A Be substitutional on Ga (BeGa) in monoclinic Ga2O3 (net charge 0, electron spin 1/2, host Ga site with 4 bonds to O averaging 1.84 Å, symmetry close to Cs) was studied in HSE06, where its net unpaired spin on all beryllium atoms combined equals -0.01 electrons, its net unpaired spin on all gallium atoms combined equals -0.02 electrons and its net unpaired spin on all oxygen atoms combined equals 1.02 electrons.